HfO2/SiO2 gate stack on Si(110), O atom (bonded to 1 H at 0.97 Å, 1 Si at 1.71 Å and 1 Hf at 2.17 Å; bonded to the added H; 1.4 Å into the amorphous SiO2 from the SiO2/HfO2 interface nearest the channel's lower face) at interstitial H (charge +1; 1.5 Å into the amorphous SiO2 from the SiO2/HfO2 interface nearest the channel's lower face) in a stack by HSE (remark: one small model of the interface) → O IAO charge (ground state) -0.78 e
model 3 of the SiO2/Si(001) interface, O atom (bonded to 2 Si at 1.63 to 1.64 Å with an angle of 131°; 5.3 Å from the defect's centre; 1.6 Å into the amorphous SiO2 from the interface) at a regular Si-Si bond with added F (charge +1; 0.6 Å into the Si from the interface) in a stack by HSE (remark: one small model of the interface; the passivant doesn't stay bonded at the defect; the named bond stays whole, and another breaks) → O IAO charge (ground state) -0.90 e
monoclinic HfO2(001) on amorphous SiO2, O atom (bonded to 4 Hf at 2.10 to 2.45 Å; 2.4 Å from the defect's centre; 2.5 Å into the monoclinic HfO2 from the interface) at an O vacancy (charge +1; spin moment 1 μB; 1.5 Å into the monoclinic HfO2 from the interface) in a stack by HSE (remark: one small model of the interface) → O IAO charge (ground state) -0.81 e
ZrO2/SiO2 gate stack on Si(001), O atom (bonded to 3 Zr at 1.95 to 2.26 Å; 0.1 Å into the amorphous SiO2 from the SiO2/ZrO2 interface nearest the channel's lower face) in a stack by HSE (remark: one small model of the interface) → O IAO charge (ground state) -0.73 e